DFT results

a Si vacancy near the interface of nitrided SiO2 on 4H-SiC(11-20) (2.2 Å into the 4H-SiC from interface 1) was studied in HISS (remark: one site in one model; a nearby site is lower; a lower state of another sort isn't counted; the same calculation in HSE06 missed its lab check), where its transition level above valence band of 4H-SiC (-2/-3) equals 3.35 eV. Interstitial Ti in alpha-Si3N4 in P31c (with the pure elements as reservoirs) was studied in rev-vdW-DF2 with HSE06 band edges (remark: a lower state may be missing; not checked against measurements), where its formation energy with Fermi level in mid gap equals 2.50 eV and its most stable charge with Fermi level in mid gap equals 2 e. the aqueous-phase reaction between NH2OH and Si(NH2)4 forming NH3 and Si(NH2)3(ONH2) (1 M undissociated species in pure water, implicit solvent only) was studied in ωB97M-V/C-PCM//B3LYP-D4 (remark: checked against only a few measurements), where its Gibbs energy of reaction at 25 °C equals -39.5 kJ/mol. Within ωB97M-V/SMD//B3LYP-D4 with no outer waters, aqueous [Co(C2H3N4)(H2O)5]⁺ (octahedral, quartet, ligand bound by 1 ring N; ligand, in any protonation state: 3-amino-1,2,4-triazole) is found to have a Wiberg bond order from Co to the ligand's ring N of 0.25, a lowest Wiberg bond order from Co to water of 0.14 and a highest Wiberg bond order from Co to water of 0.16.